Calculated properties

Calculations on the band of the antisymmetric C-H stretch of CH3 bonded to three Mo (one mode per cell) at the reacting site after the step OMe* → O* + CH3* (earlier: OMe is adsorbed alone) on clean Mo(110) surface (in-plane cell area of 1.1 nm²) with rev-vdW-DF2 (remark: not checked against measurements; the product may have lower forms) yield an out-of-plane IR intensity per cell of 0.0 km/mol. Calculations on the band of the twist of NH2 bonded to Hf and Si (mixed with the rock of NH2 bonded to Hf and Si; the lower in wavenumber of 2 such; one mode per cell) at the reacting site before the step N-HfCl(NH2)2* + NH3 → N-Hf(NH2)3* + HCl (earlier: HfCl4 binds at N-H and loses Cl as HCl, then NH3 replaces the grafted group's Cl with NH2, releasing HCl (twice)) on β-Si3N4(0001) with 6.0 NH2 and 6.0 NH per nm² (1.5 nm² cell) with PBEsol (remark: not checked against measurements; rough, from few k-points) yield an integrated IR absorption intensity per cell, summed over both in-plane polarisations of 88 km/mol.